First-principles data

PBEsol run on scheelite SrWO4, substitutional hafnium on the tungsten site, 12.5% Hf finished: cell spin magnetic moment = 2 Bohr magnetons, max. atomic spin moment ms = 0.344 Bohr magnetons
rVV10 run on NbW4S10 (Cm, No. 8) finished: ΔHf = -0.95 eV atom⁻¹